Computed values

ZnBa₂H₆ in P-3m1; r²SCAN+rVV10; formation energy from the elements: -0.49 eV per atom
Hf₆C₂N₅ (0001) in R-3m; DFT (r2SCAN); r2SCAN energy change on adsorption of H₂O without dissociation: -0.45 eV
MoSn₇Cd₈Cu₁₆Te₂₄Se₈ in Cm; hybrid DFT (HSE06); calculated energy gap: 0.82 eV
Mg₂Sc in P-3m1, compare: mixture; RPBE; RPBE band gap: 0.00 eV
Tl₂Se₃ in R-3m; r²SCAN+rVV10; magnetization M: 0.00 Bohr magnetons per atom
Ag₁₂Te in P4/nmm; r²SCAN+rVV10; V/N: 18.5 Å3/atom
KZr16Ge16Sb8Te8 in Cmmm, no spin; r²SCAN+rVV10; formation energy from the elements: -0.81 eV per atom
In₁₀MgSe₁₀S₆ in R3m; DFT (r2SCAN); formation energy from the elements: -0.76 eV per atom